Computed values

Task: estimate the DFT-r2SCAN result for a Tm₆Ni₂Ga(011) slab (Immm, #71) (terminated by half a layer of Ga over Tm).
Answer: surface energy 1.29 J/m²